{"compound": "MgO₅Zn₄", "space_group": "P3m1", "method": "r²SCAN (on a learned potential's structures, which DFT didn't relax again where its forces were small, with any size correction from that potential's own relaxations)", "remark": "here with no correction for the supercell's size", "lowest energy barrier for long-range migration of interstitial H [eV]": 0.643}
{"compound": "chalcopyrite MgSiP2", "space_group": "I-42d", "method": "DFT-r2SCAN", "crystal density [g/cm³]": 2.28, "cohesive energy Ec [eV per atom]": 3.81, "observed": "density = 2.3 g/cm³ (chalcopyrite, 298 K, X-ray)"}
{"compound": "CaC", "space_group": "C2/m", "system": "scheme: MBD-FI, parts: layers", "method": "the tool for HSE06 with many-body dispersion", "HSE06 exfoliation energy without dispersion correction [meV Å⁻²]": 64.8}
{"compound": "GeMn₃Ti₂", "space_group": "P6₃/mmc", "method": "DFT-r2SCAN", "cell volume per atom [Å³/atom]": 14.2}